First-principles data

* monoclinic TiMo2S6 [Cm, no. 8], two-dimensional (2D) nanosheet, layer count 1: PET-OMAD-S (machine-learned potential) (remark: doubtful: it includes the strain energy of another functional's geometry) E_form -1.03 eV per atom
* (110) L21 ZrPd2In surface, 9.2 Å slab: PBEsol DOS within ~0.2 eV of EF 0.702 states/eV per atom
* tetragonal tristrontium silicate [P4/ncc, no. 130], H(O) center (5-fold site), 1-in-20 replacement: PBEsol (remark: doubtful: this method may have relaxed the cell to another structure than the given one) total spin moment ms of the cell 0.333 μ_B, maximum site-projected spin moment 0.021 μ_B
* tetragonal SrGaN [P4/nmm, no. 129]: PBEsol volume per atom 18.2 Å3/atom